Calculated properties

Q: What does DFT (PBEsol) give for TiZrBi [P4/nmm] (lattice fixed to that of ScZrBi)?
A: The mean nearest-neighbour (NN) spacing is 2.971 angstrom and the mean distance between the titanium site and the 5 closest atoms is 2.992 angstrom.

Q: What does r²SCAN+rVV10 give for Bi$_{3}$GaS$_{3}$Te$_{3}$ [Pm] (lattice fixed to that of Bi$_{3}$SbS$_{3}$Te$_{3}$)?
A: The mean nearest-neighbour (NN) spacing is 2.682 angstrom and the mean distance between the gallium site and the 6 closest atoms is 2.916 angstrom.

Q: What does r2SCAN meta-GGA give for Np [P4/nmm] (+3.6% biaxial strain in the (001) plane, other dimensions held)?
A: The mean nearest-neighbour (NN) spacing is 2.581 angstrom, the minimum first-shell distance around Np is 2.581 angstrom and the largest Np–ligand distance in the first coordination shell is 2.581 angstrom.

Q: What does DFT (PBEsol) give for FeN [F-43m] (lattice fixed to that of ZnN)?
A: The mean nearest-neighbour (NN) spacing is 1.957 angstrom and the mean distance between the iron site and the 4 closest atoms is 1.957 angstrom.

Q: What does r2SCAN meta-GGA give for ZrHfSi [I4/mmm] (lattice fixed to that of ZrTiSi)?
A: The mean nearest-neighbour (NN) spacing is 2.694 angstrom and the mean distance between the hafnium site and the 8 closest atoms is 2.719 angstrom.

Q: What does DFT (PBEsol) give for MnAu$_{5}$ [Pmmn] (biaxially strained by +2.4% in the (100) plane, cell otherwise fixed)?
A: The mean nearest-neighbour (NN) spacing is 2.838 angstrom, the minimum first-shell distance around Mn is 2.831 angstrom and the largest Mn–ligand distance in the first coordination shell is 3.022 angstrom.

Task: estimate the DFT (PBEsol) result for TiV$_{2}$Ta$_{3}$Ge$_{3}$ [Amm2] (under +6.75% shear between [001] and [100]).
Answer: mean nearest-neighbour (NN) spacing 2.523 angstrom, minimum first-shell distance around Ti 2.450 angstrom and largest Ti–ligand distance in the first coordination shell 3.014 angstrom

Task: estimate the r2SCAN meta-GGA result for BaAgGa3 [I4mm] (+3.38% shear strain between [001] and [100]).
Answer: mean nearest-neighbour (NN) spacing 2.817 angstrom and minimum first-shell distance around Ga 2.655 angstrom

Task: estimate the DFT (PBEsol) result for Ta$_{2}$Cr$_{2}$AlC$_{3}$ [P6$_{3}$/mmc] (biaxially strained by +1% in the (0001) plane, cell otherwise fixed).
Answer: mean nearest-neighbour (NN) spacing 2.161 angstrom, minimum first-shell distance around C 1.978 angstrom and largest C–ligand distance in the first coordination shell 2.222 angstrom

Task: estimate the HSE06 hybrid DFT result for CaHfPb$_{2}$O$_{6}$ [F-43m] (remark: doubtful: two programs disagree under PBEsol).
Answer: mean nearest-neighbour (NN) spacing 2.221 angstrom and mean distance between the hafnium site and the 6 closest atoms 2.035 angstrom

Task: estimate the r2SCAN meta-GGA result for P$_{9}$Se$_{4}$S$_{2}$ [P-1] (lattice fixed to that of As$_{9}$Se$_{4}$S$_{2}$).
Answer: mean nearest-neighbour (NN) spacing 2.257 angstrom and average distance from the P site to the atoms in its nearest-neighbour shell 2.458 angstrom

Task: estimate the r2SCAN meta-GGA result for Y$_{3}$Ni$_{4}$Pb$_{4}$ [Immm] (lattice fixed to that of Y$_{3}$Ni$_{4}$Ge$_{4}$).
Answer: mean nearest-neighbour (NN) spacing 2.579 angstrom and average distance from the Pb site to the atoms in its nearest-neighbour shell 2.694 angstrom

Task: estimate the r2SCAN meta-GGA result for TaV$_{2}$ [Fd-3m] (lattice fixed to that of TaMo$_{2}$).
Answer: mean nearest-neighbour (NN) spacing 2.769 angstrom and mean distance between the vanadium site and the 6 closest atoms 2.619 angstrom

Task: estimate the r²SCAN+D3(BJ) result for Hf$_{3}$S$_{5}$Te [P3m1] (under +4.5% shear between [11-20] and [0001]).
Answer: mean nearest-neighbour (NN) spacing 2.569 angstrom, minimum first-shell distance around Hf 2.504 angstrom and largest Hf–ligand distance in the first coordination shell 2.551 angstrom

Task: estimate the HSE06 hybrid DFT result for ScTlSe2O8 [P-3m1] (on the lattice of ScTlS2O8).
Answer: mean nearest-neighbour (NN) spacing 1.775 angstrom and mean distance between the selenium site and the 4 closest atoms 1.619 angstrom

Task: estimate the r2SCAN meta-GGA result for YBiO4 [I41/amd] (-2.4% biaxial strain in the (001) plane, other dimensions held).
Answer: mean nearest-neighbour (NN) spacing 2.023 angstrom, minimum first-shell distance around O 1.980 angstrom and largest O–ligand distance in the first coordination shell 1.980 angstrom

Task: estimate the r2SCAN meta-GGA result for ordered Mo$_{0.5}$W$_{0.5}$Si$_{2}$ [P4/nmm] (biaxially strained by +2% in the (001) plane, cell otherwise fixed).
Answer: mean nearest-neighbour (NN) spacing 2.584 angstrom, minimum first-shell distance around Mo 2.617 angstrom and largest Mo–ligand distance in the first coordination shell 2.647 angstrom

Task: estimate the r²SCAN+D3(BJ) result for Sb$_{2}$STe$_{2}$ [C2/m] (lattice fixed to that of In$_{2}$STe$_{2}$).
Answer: mean nearest-neighbour (NN) spacing 2.744 angstrom and average distance from the Sb site to the atoms in its nearest-neighbour shell 2.572 angstrom

Task: estimate the DFT (PBEsol) result for MnRe$_{7}$B$_{8}$ [Cm] (lattice fixed to that of MnFe$_{7}$B$_{8}$).
Answer: mean nearest-neighbour (NN) spacing 1.883 angstrom and mean distance between the rhenium site and the 7 closest atoms 2.142 angstrom

Q: What does r2SCAN meta-GGA give for Au$_{5}$Zn$_{3}$ [P4/mmm] (biaxially strained by +1.5% in the (001) plane, cell otherwise fixed)?
A: The mean nearest-neighbour (NN) spacing is 2.721 angstrom, the minimum first-shell distance around Au is 2.697 angstrom and the largest Au–ligand distance in the first coordination shell is 3.286 angstrom.

Q: What does r2SCAN meta-GGA give for In$_{4}$AlGa$_{5}$As$_{8}$Bi$_{2}$ [C2] (under +0.75% shear between [010] and [100])?
A: The mean nearest-neighbour (NN) spacing is 2.544 angstrom, the minimum first-shell distance around As is 2.489 angstrom and the largest As–ligand distance in the first coordination shell is 2.642 angstrom.

Q: What does HSE06 hybrid DFT give for K$_{4}$WO$_{5}$ [I4] (biaxially strained by +2% in the (110) plane, cell otherwise fixed)?
A: The mean nearest-neighbour (NN) spacing is 2.165 angstrom, the minimum first-shell distance around W is 1.794 angstrom and the largest W–ligand distance in the first coordination shell is 1.895 angstrom.

Q: What does r²SCAN+rVV10 give for ordered Hf$_{0.2}$Ti$_{0.8}$Se$_{2}$ [P-3m1] (lattice fixed to that of HfSn$_{4}$Se$_{10}$)?
A: The mean nearest-neighbour (NN) spacing is 2.632 angstrom and the mean distance between the titanium site and the 6 closest atoms is 2.619 angstrom.

Q: What does DFT (PBEsol) give for CaMnO$_{2}$ [P4/mmm] (↑↓↑↓ spin order)?
A: The mean nearest-neighbour (NN) spacing is 2.048 angstrom.

Task: estimate the DFT (PBEsol) result for MnZn$_{2}$InN [P4/mmm] (lattice fixed to that of MnCo$_{2}$InN) (remark: doubtful).
Answer: mean nearest-neighbour (NN) spacing 2.047 angstrom

Q: What does DFT (PBEsol) give for YB$_{2}$C [Pmma] (lattice fixed to that of UB$_{2}$C)?
A: The mean nearest-neighbour (NN) spacing is 1.715 angstrom and the mean distance between the yttrium site and the 16 closest atoms is 2.702 angstrom.

Q: What does r2SCAN meta-GGA give for La$_{6}$As$_{2}$SbBi$_{3}$ [C2/m] (biaxially strained by +2% in the (010) plane, cell otherwise fixed)?
A: The mean nearest-neighbour (NN) spacing is 3.232 angstrom, the minimum first-shell distance around Bi is 3.291 angstrom and the largest Bi–ligand distance in the first coordination shell is 3.401 angstrom.

Q: What does DFT (PBEsol) give for Fe5Si7 [I4mm] (-3% biaxial strain in the (001) plane, other dimensions held)?
A: The mean nearest-neighbour (NN) spacing is 2.222 angstrom, the minimum first-shell distance around Fe is 2.131 angstrom and the largest Fe–ligand distance in the first coordination shell is 2.432 angstrom.

Task: estimate the HSE06 hybrid DFT result for Cd$_{4}$Mg$_{3}$S$_{2}$Se$_{5}$ [R3m] (biaxially strained by +2.4% in the (11-20) plane, cell otherwise fixed).
Answer: mean nearest-neighbour (NN) spacing 2.775 angstrom, minimum first-shell distance around S 2.690 angstrom and largest S–ligand distance in the first coordination shell 2.839 angstrom

Q: What does r2SCAN meta-GGA give for CsCl-type TiRu (under +4.5% shear between [110] and [001])?
A: The mean nearest-neighbour (NN) spacing is 2.602 angstrom, the minimum first-shell distance around Ru is 2.602 angstrom and the largest Ru–ligand distance in the first coordination shell is 2.715 angstrom.

Q: What does r2SCAN meta-GGA give for InGa$_{2}$Sc$_{3}$N$_{6}$ [Amm2] (biaxially strained by +2% in the (001) plane, cell otherwise fixed)?
A: The mean nearest-neighbour (NN) spacing is 2.069 angstrom, the minimum first-shell distance around N is 1.987 angstrom and the largest N–ligand distance in the first coordination shell is 2.332 angstrom.

Q: What does r2SCAN meta-GGA give for Pb$_{2}$MgZnS$_{4}$ [Pmm2] (lattice fixed to that of Pb$_{2}$MgSnS$_{4}$)?
A: The mean nearest-neighbour (NN) spacing is 2.651 angstrom and the mean distance between the zinc site and the 6 closest atoms is 2.731 angstrom.